DFT results

compound  space group  case  functional  result
tetragonal MgHg4STe4  I-4m2  -  N12-SX  theoretical E_gap 0.5 eV
TaMn3Cr2  Cmmm  -  PBEsol  N(E) within ~0.4 eV of E_F 1.370 states/eV per atom; spin polarisation near the Fermi level 12.41 %; TaCr5–TaMn5 mixing energy (Cmmm endmembers as reference) -29.61 meV/atom
monoclinic K3NaCu2As2  Pm  neutral interstitial As, 32-site supercell  SCAN0  total magnetic moment per cell 1 μ_B; maximum site-projected spin moment 0.176 μ_B
monoclinic ScBi2AlO6 (010)  P21/c  11.2-Å-thick slab  HSE06  conduction band minimum below the vacuum level 2.8 eV